DFT results

DFT (r2SCAN) run on AgZn6In (space group Pmm2) finished: average QTAIM charge of Ag = -0.34 e, average QTAIM charge of Zn = 0.05 e, average QTAIM charge of In = 0.03 e
DFT (r2SCAN) run on TiIr (space group Cmcm) finished: average QTAIM charge of Ti = 1.57 e, average QTAIM charge of Ir = -1.57 e
r²SCAN+rVV10 run on NbI2Br2 (space group Immm) finished: average QTAIM charge of Nb = 1.69 e, average QTAIM charge of I = -0.36 e, average QTAIM charge of Br = -0.49 e
DFT (r2SCAN) run on Mg2SiO4 (space group I-42d) finished: average QTAIM charge of Mg = 1.76 e, average QTAIM charge of Si = 3.31 e, average QTAIM charge of O = -1.71 e